* CHf$_{2}$N$_{3}$Ti$_{2}$ (Pmmm), in the unit cell of Hf$_{2}$Zr$_{2}$CN$_{3}$: AM05 D(E) averaged from about 0.2 eV below to about 0.2 eV above E$_{F}$ 0.379 states/eV per atom
* CS$_{2}$Sc$_{4}$ (Cmmm): HSE06 D(E) averaged from about 0.2 eV below to about 0.2 eV above E$_{F}$ 0.369 states/eV per atom
* NbO (Pm-3m): AM05 D(E) averaged from about 0.2 eV below to about 0.2 eV above E$_{F}$ 0.386 states/eV per atom
* Au$_{2}$CrPd (P4/mmm): LDA+SOC D(E) averaged from about 0.2 eV below to about 0.2 eV above E$_{F}$ 0.722 states/eV per atom, largest atomic spin magnetic moment 3.408 Bohr magnetons, largest orbital moment magnitude on any atom 0.023 Bohr magnetons
* Al$_{5}$Ti$_{3}$ (Cmmm): LDA D(E) averaged from about 0.2 eV below to about 0.2 eV above E$_{F}$ 0.689 states/eV per atom
* WGe2 (I4/mmm), +1.5% uniaxial strain along [100], other dimensions held: PBEsol D(E) averaged from about 0.2 eV below to about 0.2 eV above E$_{F}$ 0.285 states/eV per atom, average band velocity magnitude at E$_{F}$ 4.507 10⁵ m/s, strain energy per atom 3.495 meV atom⁻¹, uniaxial stress (tension positive) 4.939 GPa
* zirconium ditelluride (R$\bar{3}$m): r2SCAN+D3(BJ)+SOC D(E) averaged from about 0.2 eV below to about 0.2 eV above E$_{F}$ 0.240 states/eV per atom, average band velocity magnitude at E$_{F}$ 4.464 10⁵ m/s
* molybdenum monocarbide (Cmcm), in the unit cell of MoB: r2SCAN D(E) averaged from about 0.2 eV below to about 0.2 eV above E$_{F}$ 0.448 states/eV per atom, average band velocity magnitude at E$_{F}$ 5.604 10⁵ m/s
* SeTeW (C2/m), -1% (100) biaxial strain: r2SCAN+D3(BJ) D(E) averaged from about 0.2 eV below to about 0.2 eV above E$_{F}$ 0.233 states/eV per atom, strain energy per atom 3.152 meV atom⁻¹, mean in-plane stress (negative in compression) -2.132 GPa
* AgPd (P3m1): rev-vdW-DF2 D(E) averaged from about 0.2 eV below to about 0.2 eV above E$_{F}$ 0.785 states/eV per atom, average band velocity magnitude at E$_{F}$ 4.141 10⁵ m/s
* Ag$_{4}$CaPd (F$\bar{4}$3m): rSCAN D(E) averaged from about 0.2 eV below to about 0.2 eV above E$_{F}$ 0.260 states/eV per atom
* Ru2CoAl3 (P4/mmm): HSE06 D(E) averaged from about 0.2 eV below to about 0.2 eV above E$_{F}$ 0.352 states/eV per atom, VRH shear modulus G 132.7 GPa, E$_{VRH}$ 329.9 GPa, elastic tensor component C$_{11}$ 387.5 GPa, elastic tensor component C$_{12}$ 115.6 GPa, elastic tensor component C$_{13}$ 131.8 GPa
* PtCd3 (Pmmm): LDA (VWN) D(E) averaged from about 0.2 eV below to about 0.2 eV above E$_{F}$ 0.312 states/eV per atom, average band velocity magnitude at E$_{F}$ 10.03 10⁵ m/s
* zirconium monotelluride (P$\bar{6}$m2): PBEsol D(E) averaged from about 0.2 eV below to about 0.2 eV above E$_{F}$ 0.144 states/eV per atom
* Ge$_{3}$SSe$_{5}$ (P3m1): LDA D(E) averaged from about 0.2 eV below to about 0.2 eV above E$_{F}$ 0.268 states/eV per atom
* CdGaZr$_{4}$ (I422), +1% [110] uniaxial strain: LDA D(E) averaged from about 0.2 eV below to about 0.2 eV above E$_{F}$ 1.083 states/eV per atom
* Cu$_{5}$Ga (Cmmm): LDA D(E) averaged from about 0.2 eV below to about 0.2 eV above E$_{F}$ 0.320 states/eV per atom
* LaNSn (P4/nmm), in the unit cell of LaSnO: LDA D(E) averaged from about 0.2 eV below to about 0.2 eV above E$_{F}$ 0.838 states/eV per atom
* Ti4Co3Cu (Pmmm): r2SCAN (remark: doubtful) D(E) averaged from about 0.2 eV below to about 0.2 eV above E$_{F}$ 0.600 states/eV per atom, near-E$_{F}$ spin polarization 44.22 %, largest atomic spin magnetic moment 1.466 Bohr magnetons
* NiSbZr (P6$_{3}$mc): r2SCAN D(E) averaged from about 0.2 eV below to about 0.2 eV above E$_{F}$ 0.435 states/eV per atom, ħω_p (directional average) 2.830 eV, Drude plasma frequency for light polarized in the basal plane 1.800 eV, Drude plasma frequency for light polarized along c 4.188 eV, ρ$_{0λ}$ averaged over transport directions 24.39 10⁻¹⁶ Ω m², basal-plane resistivity scaling figure of merit (ρ$_{0λ}$) 59.21 10⁻¹⁶ Ω m²
* BaRh$_{2}$Sb (R$\bar{3}$m): r2SCAN D(E) averaged from about 0.2 eV below to about 0.2 eV above E$_{F}$ 0.403 states/eV per atom, average band velocity magnitude at E$_{F}$ 4.308 10⁵ m/s, ħω_p (directional average) 3.497 eV, Drude plasma frequency for light polarized in the basal plane 4.153 eV, Drude plasma frequency for light polarized along c 1.478 eV, ρ$_{0λ}$ averaged over transport directions 22.83 10⁻¹⁶ Ω m²
* N$_{4}$VW$_{3}$ (Amm2), in the unit cell of TaW$_{3}$N$_{4}$: HSE03+SOC D(E) averaged from about 0.2 eV below to about 0.2 eV above E$_{F}$ 0.469 states/eV per atom
* AgBiCu (I4mm), in the unit cell of AgCuIn: PBEsol D(E) averaged from about 0.2 eV below to about 0.2 eV above E$_{F}$ 0.322 states/eV per atom, average band velocity magnitude at E$_{F}$ 9.997 10⁵ m/s
* PtRuW$_{2}$ (P4/mmm): PBEsol D(E) averaged from about 0.2 eV below to about 0.2 eV above E$_{F}$ 0.508 states/eV per atom, average band velocity magnitude at E$_{F}$ 6.143 10⁵ m/s, VRH shear modulus G 183.5 GPa, E$_{VRH}$ 465.7 GPa, elastic tensor component C$_{11}$ 479.6 GPa, elastic tensor component C$_{12}$ 300.3 GPa
* AgV2Ga4 (I4/mmm): AM05 D(E) averaged from about 0.2 eV below to about 0.2 eV above E$_{F}$ 0.622 states/eV per atom
* NiAs-type CuSn, applied [0001]–[11$\bar{2}$0] shear of +3%: HSE06 D(E) averaged from about 0.2 eV below to about 0.2 eV above E$_{F}$ 0.269 states/eV per atom, average band velocity magnitude at E$_{F}$ 13.25 10⁵ m/s, strain energy per atom 3.682 meV atom⁻¹, shearing stress (τ) 1.915 GPa
* Ge$_{4}$HfNi$_{2}$Ti (P4mm): r2SCAN+rVV10 (remark: doubtful: the cells may be in different spin or electronic states, so their differences needn't come from the stated change) D(E) averaged from about 0.2 eV below to about 0.2 eV above E$_{F}$ 0.659 states/eV per atom
* CoRuTaZn (F$\bar{4}$3m): PBEsol+SOC D(E) averaged from about 0.2 eV below to about 0.2 eV above E$_{F}$ 0.164 states/eV per atom
* Au$_{2}$GaY$_{3}$ (P4/mmm), +1.5% [100] uniaxial strain: HSE12s+SOC D(E) averaged from about 0.2 eV below to about 0.2 eV above E$_{F}$ 0.464 states/eV per atom, strain energy per atom 1.479 meV atom⁻¹, uniaxial stress (tension positive) 1.215 GPa
* Ag$_{5}$Rh (P4/mmm): r2SCAN D(E) averaged from about 0.2 eV below to about 0.2 eV above E$_{F}$ 0.558 states/eV per atom, near-E$_{F}$ spin polarization -42.04 %, largest atomic spin magnetic moment 0.846 Bohr magnetons
* HfMoTe$_{6}$Zr (P3m1): LDA D(E) averaged from about 0.2 eV below to about 0.2 eV above E$_{F}$ 0.404 states/eV per atom
* NiSiTa (F$\bar{4}$3m), pressurized to 5 GPa: WC D(E) averaged from about 0.2 eV below to about 0.2 eV above E$_{F}$ 0.730 states/eV per atom, average band velocity magnitude at E$_{F}$ 3.854 10⁵ m/s